Simulation summary

[DFT (r2SCAN)] NaNdS2(0001) slab in R-3m, terminated by a half layer of Na, with S beneath (remark: 4f levels left out): isotropic part of the surface stress tensor (positive for tension) = -0.6 N/m
[DFT (r2SCAN)] MgPd5Te(001) slab in P4/mmm, terminated by a half layer of Te, with 2 Pd beneath: isotropic part of the surface stress tensor (positive for tension) = 1.7 N/m
[DFT (r2SCAN)] ScTi2Cu4(101) slab in I4/mmm, terminated by a half layer of Sc, with Cu beneath: isotropic part of the surface stress tensor (positive for tension) = 1.6 N/m
[DFT (r2SCAN)] La3NiWO6S3(11-20) slab in P6_3/m, terminated by a half layer of La, with S beneath: isotropic part of the surface stress tensor (positive for tension) = 0.5 N/m
[DFT (r2SCAN)] LaNi3In6 in Pmmn, (010) surface, ending in half a plane of In over half a plane of In, Ni, LaNiIn2, Ni, 2 In, 2 In and Ni: isotropic part of the surface stress tensor (positive for tension) = 1.0 N/m
[DFT (r2SCAN)] CaZnSn(10-10) slab in P6_3mc, terminated by a half layer of Ca, with ZnSn beneath: isotropic part of the surface stress tensor (positive for tension) = -0.1 N/m
[r²SCAN+rVV10] K3BS3(001) slab in P2_1/c, K-terminated, with KS beneath: isotropic part of the surface stress tensor (positive for tension) = 0.3 N/m
[DFT (r2SCAN)] GdNiO3 in Pnma, (121) surface, ending in 4 O over O: isotropic part of the surface stress tensor (positive for tension) = 2.3 N/m
[DFT (r2SCAN)] Y2Ru2Si2C in C2/m, (100) surface, ending in half a plane of C over Y: isotropic part of the surface stress tensor (positive for tension) = 1.4 N/m
[DFT (r2SCAN)] Sn4P3 in R-3m, (10-14) surface, ending in Sn over P: isotropic part of the surface stress tensor (positive for tension) = 0.1 N/m
[DFT (r2SCAN)] Ti2GaC MAX phase(10-10) slab in P6_3/mmc, Ti2Ga-terminated, with 2 C beneath: isotropic part of the surface stress tensor (positive for tension) = 2.3 N/m
[DFT (r2SCAN)] Li3Pd(111) slab in Fm-3m, terminated by a half layer of Li, with Li and Pd beneath: isotropic part of the surface stress tensor (positive for tension) = 0.9 N/m